DFT results

- 5-layer stack of WS2 in AbA BaB AcA CaC AcA stacking, sites lettered from the bottom, anions in capitals: r2SCAN+rVV10 (remark: not checked against measurements) E_VBM(Γ) − E_vac (top side) -5.342 eV, proportion of the valence-band-edge state localised in layer 1 from the bottom 3 %, proportion of the valence-band-edge state localised in layer 2 from the bottom 20 %, proportion of the valence-band-edge state localised in layer 3 from the bottom 39 %, proportion of the valence-band-edge state localised in layer 4 from the bottom 31 %, proportion of the valence-band-edge state localised in layer 5 from the bottom 7 %
- R-type MoS2 homobilayer with AbA BcB stacking, at +2% biaxial strain, sites lettered from the bottom, anions in capitals: rev-vdW-DF2 with spin-orbit coupling (remark: not checked against measurements) E_VBM(Γ) − E_vac (top side) -5.615 eV, proportion of the valence-band-edge state localised in layer 1 from the bottom 46 %, proportion of the valence-band-edge state localised in layer 2 from the bottom 54 %, K-point conduction-band minimum (CBM) measured from the upper-surface vacuum level -4.798 eV, layer 1 contribution to the CBM (layers counted from the bottom) 100 %, layer 2 contribution to the CBM (layers counted from the bottom) 0.00 %
- AbA-CaC-AbA-BaB stacking polytype of 4-layer WSe2, sites lettered from the bottom, anions in capitals: LDA (remark: not checked against measurements) valence-band maximum (VBM) vs. vacuum above the slab -5.106 eV, E_CBM w.r.t. the vacuum above the top surface -4.096 eV
- 5-layer stack of BN in Ab Ba Ab Ba Ab stacking, sites lettered from the bottom, anions in capitals: LDA (remark: not checked against measurements) valence-band maximum (VBM) vs. vacuum above the slab -6.116 eV, E_CBM w.r.t. the vacuum above the top surface -2.035 eV